DFT results

PBEsol gives N substituting for C (next to 4 Si) in GeSi5C2 in P3m1 (1 in 8) a DOS near EF (about ±0.4 eV) of 0.267 states/eV per atom.
BEEF-vdW gives the Va(Ir) (q = 0) defect in Ti₂FeIr in #225 (32-atom cell, chemical potentials of the pure elements) (remark: doubtful: it includes the strain energy of another functional's geometry) a formation enthalpy of 2.80 eV.